{"formula": "BaCoS2O8", "sg": "R-3", "xc": "HSE06", "maximum site-projected spin moment [Bohr magnetons]": 2.768}
{"formula": "diaboleite (H₄Pb₂CuO₄Cl₂)", "xc": "PBEsol+U", "maximum site-projected spin moment [Bohr magnetons]": 0.710}